The V_Ti⁰ defect (site 1 of 2) in ordered Ba₀.₅Sr₀.₅TiO₃ (space group R3m) (30-site supercell) was studied in PBE, where its average outward relaxation of the first-neighbor shell around the defect equals 0.315 Å and its max. displacement of host atoms equals 0.385 Å.
Within PET-OMat-S (machine-learned potential), Mo₃NbTa (space group R3m) is found to have a stiffness matrix element C44 of 98.83 GPa, a ν_VRH of 0.337, a polycrystalline longitudinal elastic wave velocity v_l of 5.472 km/s, a shear sound speed (polycrystalline) of 2.715 km/s and a Debye temperature (elastic) of 355.1 K.
An ultrathin sheet of MoNbSe₄ was studied in PBE (remark: doubtful), where its average DOS within approximately ±0.4 eV of the Fermi level equals 0.545 states/eV per atom.
The Al_Si defect (site 4 of 4) in ordered Si₀.₅Sn₀.₅ (space group P1) (site fraction 1/16) was studied in rVV10, where its average DOS within approximately ±0.4 eV of the Fermi level equals 0.129 states/eV per atom.
ordered Hf₀.₅Ti₀.₅GeSi (space group F222) was studied in PW91, where its average DOS within approximately ±0.4 eV of the Fermi level equals 0.353 states/eV per atom.
Within vdW-DF2, the (010) surface plane of CdCaS₂O₈ (space group Amm2) (10.4 Å thin film) is found to have a calculated direct band gap of 3.651 eV.
The Cu_Mn defect in MnS (space group R3̄m) (site fraction 1/14) was studied in PBEsol, where its cell parameter a equals 3.555 Å, its c equals 8.612 Å, its ⟨d_NN⟩ (dopant site, 6-fold coordination) equals 2.469 Å and its relative change in volume per atom equals -1.446 %.
SnNbSeS₃ (space group Pm) was studied in PBE+D3(BJ), where its volume equals 22 A^3/atom.
The Si_Ge⁰ defect (next to 1 Ge and 3 Si) in ordered Ge₀.₃₇₅Si₀.₆₂₅ (space group Cmm2) (32-site supercell) was studied in optB86b-vdW, where its calculated width of the largest electronic gap close to E_F equals 0.430 eV and its calculated HOMO-LUMO gap equals 0.430 eV.
The (112̄0) surface plane of ordered Mg₀.₂Zn₀.₈Te (space group R3m) (4.3 Å thin film) was studied in PET-OMat-S (machine-learned potential), where its E_surf equals 0.2 J m⁻².
Within LAK, the Srᵢ⁰ defect in trigonal SrGe₂ (27-atom cell, Ge-rich growth conditions) (remark: doubtful: it includes the strain energy of another functional's geometry) is found to have a defect formation enthalpy ΔH_f of 6.0 eV.
The (010) surface of Bi2Sb2Se3Te3 (space group Cm) (4.2 Å film) was studied in HSE06@PBE, where its calculated direct band gap equals 2.378 eV.
An ultrathin sheet of GeSb₂Te₄ was studied in LDA (remark: doubtful), where its electron affinity equals 5.0 eV.
Within LDA, the (100) surface plane of Ir₂TaZrSi₂ (space group Pmn2₁) (3.9 Å thin film) is found to have an average DOS within approximately ±0.2 eV of the Fermi level of 0.672 states/eV per atom.
B20 MnSi (space group P213) was studied in WC, where its net magnetic moment μ equals 0.5 μB per atom. In experiments on it, the saturation moment per atom is 0.2 μB (B20, spontaneous moment per Mn; helimagnetic in zero field).
Within MACE-MPA-0+D3(BJ) (machine-learned potential), ordered LaAl₀.₅Ga₀.₅O₃ (space group R3̄) is found to have a volume of 11 A^3/atom.